Computed values

With binary-encounter-Bethe (BEB) theory on G0W0 levels//ωB97X-D3(BJ), we obtain for gaseous RhH(CO)4 (name: tetracarbonylhydridorhodium) (remark: not checked against measurements) an electron-impact ionization rate coefficient (Maxwellian electrons, kT = 2 eV) of 4.6e-16 m³/s, an electron-impact ionization rate coefficient (Maxwellian electrons, kT = 3 eV) of 3.3e-15 m³/s, an electron-impact ionization rate coefficient (Maxwellian electrons, kT = 5 eV) of 2.1e-14 m³/s and an electron-impact ionization rate coefficient (Maxwellian electrons, kT = 10 eV) of 1.1e-13 m³/s.
With HSE06 ΔSCF on r²SCAN+rVV10 geometries, we obtain for a Cl atom (bonded to Mo, and to Si of the surface; one of 4 alike) of intact adsorbed MoCl5 on bare Si(100), with buckled dimers (p(2×2)) (coverage 0.85 per nm²) (remark: not checked against measurements; may be in another magnetic state; at best metastable, as a reacted form is lower; less sure, as electrons probably drifted into a level that the hole pulls down) a core-level Cl 2p3/2 binding-energy shift (relative to Cl bonded to H in gaseous HCl) of -2.32 eV.
Calculations on the exchange reaction NbCl<sub>5</sub>(g) + Ga(CH<sub>3</sub>)<sub>3</sub>(g) → Nb(CH<sub>3</sub>)Cl<sub>4</sub>(g) + Ga(CH<sub>3</sub>)<sub>2</sub>Cl(g) with r²SCAN-D4//ωB97X-D3(BJ) (remark: not checked against measurements) yield a reaction enthalpy at 298 K of -25.8 kJ/mol.
With ωB97X-D3(BJ), we obtain for the TS for the homogeneous vapor-phase exchange of ligands that converts TiBr<sub>4</sub> and Ga(CH<sub>3</sub>)<sub>3</sub> into Ti(CH<sub>3</sub>)Br<sub>3</sub> and Ga(CH<sub>3</sub>)<sub>2</sub>Br (singlet path, step 1 of 2) a magnitude of the imaginary frequency of 20 cm-1, a Ti-Ga distance (additional bond between the two reactants) of 2.69 Å, a Ti-Ga Mayer bond order (additional bond between the two reactants) of 0.24, a Ti-C distance (additional bond between the two reactants) of 2.58 Å, a Ti-C Mayer bond order (additional bond between the two reactants) of 0.39 and a total Hirshfeld charge on the first reactant's atoms of -0.10 e.